Computed values

Q: What does HSE06 give for a Rh-for-Ga substitution in GaN (gallium nitride) (charge -1, spin 3/2, about C3v symmetry, nucleus: Ga with 4 N at 1.90 to 1.97 Å, 3.19 Å from the atom with the most spin, mean of 3 alike)?
A: The CQ(⁶⁹Ga) is -13.6 MHz, the ηQ is 0.26, the spin density integrated over the atom's Voronoi cell is 0.006 electrons, the Ns↑ − Ns↓ in the atom's PAW sphere is 0.001 electrons, the p-projected spin magnetization within the atom's PAW sphere is 0.002 electrons and the d-projected spin magnetization within the atom's PAW sphere is 0.003 electrons.

Task: estimate the PBEsol on HSE06 geometries result for Te on O's site in beta-Ga2O3 (space group C2/m) (charge +1, spin 1/2, on the O site with 3 Ga at a mean 1.91 Å, about Cs symmetry, nucleus: Ga with 5 O at 1.90 to 2.14 Å and 1 Te at 2.53 Å, 2.53 Å from the atom with the most spin, mean of 2 alike) (remark: this charge is never the stable one).
Answer: CQ(⁶⁹Ga) -19.6 MHz and spin density integrated over the atom's Voronoi cell 0.019 electrons